Calculated properties

Zn substituting for Si (site 2 of 2) in TiRu5Si4 (space group P4/mmm) (1 in 16) was studied in r2SCAN, where its density of states within about 0.4 eV of the Fermi level equals 0.221 states/eV per atom.
Within PBEsol+DMFT, PdNb2 (space group Fmmm) is found to have a largest lasting moment of a d shell in the paramagnet of 0.098 μB, a largest instantaneous moment of a d shell of 1.743 μB and a mass enhancement of the quasiparticles of 1.107.
Cu substituting for Zn in MgHgZn2Se4 (space group I-42m) (1 in 8) was studied in SCAN+rVV10 (remark: doubtful: it includes the strain energy of another functional's geometry), where its substitution energy equals 1.71 eV.
Re substituting for W in WRh3 (space group P63/mmc) (25% Re) was studied in vdW-DF-cx, where its density of states within about 0.4 eV of the Fermi level equals 0.784 states/eV per atom.